Simulation summary

amorphous InGaZnO4, Zn atom (bonded to 4 O; to 5 O without the defect; 2.20 Å from the defect) at an O vacancy (charge +2; the missing O was bonded to 1 In, 1 Ga and 2 Zn; nearest metals Zn at 2.2 Å, Zn at 2.4 Å, In at 2.4 Å, Ga at 3.0 Å and In at 3.6 Å) by r2SCAN (remark: such values missed their lab check; a learned potential made the glass; includes a lasting rearrangement of the glass) => ⁶⁷Zn NQCC (C_Q) 27.7 MHz, electric field gradient asymmetry parameter 0.23